First-principles data

Compound	System	Method	Remark	Result
Sn-N bond breaking by aqueous H3PO4 etchant on surface-oxidized Sn nitride (surface cluster model Sn(OH)3-NHSn(OH)3)	3 added explicit waters, c(etchant) = 1 mol/L, via initial addition of the new group to the metal	ωB97M-V/SMD//B3LYP-D4	this method missed its lab check; rough, as its top isn't a saddle; the metal has fewer neighbors than in many solids, so may react far more easily than its film; the metal may hold too few waters; ωB97M-V's barriers on metals are below measured ones; forms with a further bridge, which can be much lower, were left out	free energy of activation ΔG_act (25 °C, max. rise from reactants or any prior minimum) 70.8 kJ/mol; log10 of the reaction rate per bond in 1/s from the Eyring equation at 25 °C with 1 M etchant 0.4
acid-promoted Si-C bond cleavage of SiF3-C6H5 by H3O⁺ in aqueous solution, a cluster model for as-deposited and plasma-treated low-k dielectrics	with 3 extra explicit water molecules and 1 M etchant, via an associative route other than the lowest route identified	LC-ωPBE-D3(BJ)/SMD//B3LYP-D4	this method missed its lab check; probably too high, as the hydronium must stay beside the bond	free energy of activation ΔG_act (25 °C, max. rise from reactants or any prior minimum) 153.7 kJ/mol